Crystal & System & Functional & Theoretical energy gap between occupied and unoccupied states [eV] & net spin magnetic moment per cell [μ_B] & Maximum site-projected spin moment [μ_B] \\
\hline
α-PbBiVO$_5$ & neutral Bi monovacancy (v$_\text{Bi}$), 32-atom cell & DD-r2SCANH & 1.744 & 1 & 0.265 \\